Simulation summary

KNaAl₂Te₂S₂ (No. 90) / r²SCAN+rVV10 / net spin moment 0.00 Bohr magnetons per atom
cesium gallium antimonide CsGaSb₄ (No. 62) / r2SCAN meta-GGA / net spin moment 0.00 Bohr magnetons per atom
La2SnSb2Se3 (P4/nmm) / GGA-PBEsol / net spin moment 0.00 Bohr magnetons per atom
Cs₂RbIn₂AlSe₆ (No. 140) / r²SCAN+rVV10 / net spin moment 0.00 Bohr magnetons per atom
SrCa(O2)2 (P21/c) / HSEsol / net spin moment 0.00 Bohr magnetons per atom
Mg2Cr3N5 (R-3m) / r2SCAN meta-GGA / net spin moment 0.00 Bohr magnetons per atom
Cs₂LiPO₄ (No. 62) / r2SCAN meta-GGA / net spin moment 0.00 Bohr magnetons per atom
CaYGaGeTe₂ (No. 166) / r²SCAN+rVV10 / net spin moment 0.00 Bohr magnetons per atom
SrSn2O3 (Ibca) / HSE06 hybrid DFT / net spin moment 0.00 Bohr magnetons per atom
SrPdO3 (Pnma) / r²SCAN+rVV10 / net spin moment 0.00 Bohr magnetons per atom
magnesium cadmium sulfide MgCdS₂ (No. 155) / r2SCAN meta-GGA / net spin moment 0.00 Bohr magnetons per atom
GaAsS₄ (No. 82) / r²SCAN+rVV10 / net spin moment 0.00 Bohr magnetons per atom
TiPd4In3 (Pmmn) / r2SCAN meta-GGA / net spin moment 0.00 Bohr magnetons per atom
IrSbI (No. 164) / r²SCAN+rVV10 / net spin moment 0.00 Bohr magnetons per atom
sodium tantalum boride NaTaB₃ (No. 166) / r²SCAN+rVV10 / net spin moment 0.00 Bohr magnetons per atom
strontium vanadium oxide Sr₅V₃O₁₃ (No. 176) / r²SCANh / net spin moment 0.00 Bohr magnetons per atom
Fe14AlSi (P4/mmm) / r2SCAN meta-GGA / net spin moment 2.22 Bohr magnetons per atom
Li₂Ta₇C₆N₂ (No. 12) / r2SCAN meta-GGA / net spin moment 0.00 Bohr magnetons per atom
thallium scandium nitride Tl₂Sc₅N₄ (No. 164) / r2SCAN meta-GGA / net spin moment 0.00 Bohr magnetons per atom
Tl2WO4 (C2/m) / r²SCAN+rVV10 / net spin moment 0.00 Bohr magnetons per atom
RbAc₆P₅Te₂ (No. 166) / HSE06 hybrid DFT / net spin moment 0.00 Bohr magnetons per atom
lutetium tantalum oxide LuTa₃O₉ (No. 11) / r²SCANh / net spin moment 0.00 Bohr magnetons per atom
Ag₃AsSe₄ (No. 31) / r2SCAN meta-GGA / net spin moment 0.00 Bohr magnetons per atom
Li₂CuPSe₄ (No. 82) / r2SCAN meta-GGA / net spin moment 0.00 Bohr magnetons per atom